Computed values

Calculations on P substituting for one Mo atom at a depth of 4.1 Å in Si-terminated Mo$_{3}$Si(110) with rev-vdW-DF2 yield a h_P above the clean-surface top atomic plane of -4.07 Å, a distance of P from the ideal lattice position of 0.58 Å, a shortest P–Mo distance of 2.35 Å, a shortest P–Si distance of 2.42 Å, a Bader effective charge of P of -0.79 e and a maximum atomic displacement d$_{max}$ in the host of 0.23 Å.
Calculations on substitutional P at a site 4.4 Å below the Ir(111) surface with rev-vdW-DF2 yield a h_P above the clean-surface top atomic plane of -4.41 Å, a distance of P from the ideal lattice position of 0.41 Å, a shortest P–Ir distance of 2.39 Å, a Bader effective charge of P of 0.20 e and a maximum atomic displacement d$_{max}$ in the host of 0.09 Å.
With rev-vdW-DF2, we obtain for Ni/Si-terminated NiSi(111) with one Si atom 0.3 Å below the surface replaced by P (axes b < a < c) a h_P above the clean-surface top atomic plane of -0.26 Å, a distance of P from the ideal lattice position of 0.05 Å, a shortest P–Ni distance of 2.19 Å, a shortest P–Si distance of 2.60 Å, a Bader effective charge of P of -0.28 e and a maximum atomic displacement d$_{max}$ in the host of 0.06 Å.
With rev-vdW-DF2, we obtain for P in place of one N atom 4.3 Å below the TiN(100) surface a h_P above the clean-surface top atomic plane of -4.24 Å, a distance of P from the ideal lattice position of 0.06 Å, a shortest P–Ti distance of 2.27 Å, a Bader effective charge of P of -1.30 e and a maximum atomic displacement d$_{max}$ in the host of 0.24 Å.
With rev-vdW-DF2, we obtain for the P adatom on the Al-terminated RuAl(100) surface (1.4 P atoms/nm², most stable site) a h_P above the clean-surface top atomic plane of 1.45 Å, a shortest P–Al distance of 2.49 Å, a shortest P–Ru distance of 2.79 Å and a Bader effective charge of P of -1.70 e.
With rev-vdW-DF2, we obtain for P in place of one Si atom 4.1 Å below the Si-terminated NbSi2(10-12) surface a h_P above the clean-surface top atomic plane of -4.16 Å, a distance of P from the ideal lattice position of 0.03 Å, a shortest P–Nb distance of 2.52 Å, a shortest P–Si distance of 2.61 Å, a Bader effective charge of P of -0.92 e and a maximum atomic displacement d$_{max}$ in the host of 0.09 Å.
With rev-vdW-DF2, we obtain for P in place of one Co atom in the top plane of the ferromagnetic Co(0001) surface a h_P above the clean-surface top atomic plane of -0.01 Å, a distance of P from the ideal lattice position of 0.01 Å, a shortest P–Co distance of 2.42 Å, a Bader effective charge of P of -0.52 e, a change in the slab's magnetic moment of -2.5 μB and a maximum atomic displacement d$_{max}$ in the host of 0.03 Å.